Simulation summary

Compound	Space group	Case	Theory	Remark	Result
Nb5TaAs2P4	#1	titanium atom occupying a tantalum lattice site, site fraction 1/4	DFT (PBEsol)	-	calculated HOMO-LUMO energy gap ΔE_HL 0.000 eV
ordered In0.375Ga0.625Sb	#25	tellurium atom occupying an antimony lattice site (site 2 of 6), site fraction 1/16	DFT (PBEsol)	-	calculated HOMO-LUMO energy gap ΔE_HL 0.000 eV
CdP2	Pna21	Co substituting for P (site 2 of 2), 1 in 16	DFT (PBEsol)	-	calculated HOMO-LUMO energy gap ΔE_HL 0.148 eV
Ga3In4P3Sb4	#1	lead atom occupying an indium lattice site (site 2 of 4), site fraction 1/8	HSE06 hybrid DFT	-	calculated HOMO-LUMO energy gap ΔE_HL 0.000 eV
CrCdRbCl6	#149	manganese atom occupying a chromium lattice site, site fraction 1/6	DFT (PBEsol)	-	calculated HOMO-LUMO energy gap ΔE_HL 0.543 eV
BaMgLaRuO6	I-4	Cs substituting for Ba, 1 in 4	DFT-LDA	not the ground state	calculated HOMO-LUMO energy gap ΔE_HL 0.000 eV
ordered Cd0.625Hg0.375Te	#8	gallium atom occupying a mercury lattice site (site 3 of 3), site fraction 1/9	HSE06 hybrid DFT	-	calculated HOMO-LUMO energy gap ΔE_HL 0.000 eV
Hg3STe2	#119	-	BLYP	-	calculated HOMO-LUMO energy gap ΔE_HL 0.000 eV
hexagonal gadolinia	-	erbium atom occupying a gadolinium lattice site, site fraction 1/12	r2SCAN meta-GGA	-	calculated HOMO-LUMO energy gap ΔE_HL 3.026 eV
HgCd4SeTe4	#82	indium atom occupying a cadmium lattice site, 25% In substitution	DFT (PBEsol)	-	calculated HOMO-LUMO energy gap ΔE_HL 0.000 eV
AlPSe3	#12	neutral selenium antisite on the phosphorus site, 30-atom supercell	HSE06+D3(BJ)	-	calculated HOMO-LUMO energy gap ΔE_HL 0.757 eV; total spin magnetic moment of the cell 1 μB; largest on-site spin moment 0.247 μB
Ag2KSbSe4	#121	neutral selenium vacancy, 32-atom supercell	HSE06 hybrid DFT	-	calculated HOMO-LUMO energy gap ΔE_HL 1.078 eV
Ga8P2As3Sb3	#156	neutral antimony antisite on the arsenic site (site 2 of 3), 48-atom supercell	DFT-LDA	-	calculated HOMO-LUMO energy gap ΔE_HL 0.000 eV
SnHgSe	#156	gallium atom occupying a tin lattice site, site fraction 1/9	HSE06 hybrid DFT	-	calculated HOMO-LUMO energy gap ΔE_HL 0.000 eV
Zr3Au2Al	Fd-3m	Mo substituting for Zr, 1 in 12	HSE06 hybrid DFT	-	calculated HOMO-LUMO energy gap ΔE_HL 0.000 eV
laitakarite (Bi4Se3)	-	silver atom occupying a bismuth lattice site (6-fold site), 25% Ag substitution	BEEF-vdW	-	calculated HOMO-LUMO energy gap ΔE_HL 0.000 eV
FeSi-type cobalt monosilicide	-	antimony atom occupying a cobalt lattice site, site fraction 1/16	HSE06 hybrid DFT	-	calculated HOMO-LUMO energy gap ΔE_HL 0.000 eV
Zn2HgCd3Te6	#156	arsenic atom occupying a tellurium lattice site (site 6 of 6), 16.7% As substitution	DFT (PBEsol)	-	calculated HOMO-LUMO energy gap ΔE_HL 0.000 eV
ordered AlAs0.6Sb0.4	#8	tin atom occupying an antimony lattice site, site fraction 1/6	HSE06 hybrid DFT	-	calculated HOMO-LUMO energy gap ΔE_HL 0.000 eV
HfZnMgO4	#74	phosphorus atom occupying an oxygen lattice site (next to 2 Hf, 1 Mg and 1 Zn), site fraction 1/16	HSE06 hybrid DFT	-	calculated HOMO-LUMO energy gap ΔE_HL 1.341 eV; total spin magnetic moment of the cell 1 μB; largest on-site spin moment 0.345 μB
SrAlVO5	C2/c	neutral V-on-Sr antisite, 32-atom cell	r2SCAN+D3(BJ)	-	calculated HOMO-LUMO energy gap ΔE_HL 0.366 eV
Na2KAsS4	#121	neutral arsenic antisite on the sodium site, 32-atom supercell	DD-PBE0	-	calculated HOMO-LUMO energy gap ΔE_HL 2.387 eV
Ga2SbBi	#115	germanium atom occupying a bismuth lattice site, site fraction 1/8	HSE06 hybrid DFT	-	calculated HOMO-LUMO energy gap ΔE_HL 0.000 eV
Ag2LiSbSe4	#82	gold atom occupying a silver lattice site (site 2 of 2), site fraction 1/8	evGW0@r2SCAN	-	calculated HOMO-LUMO energy gap ΔE_HL 0.769 eV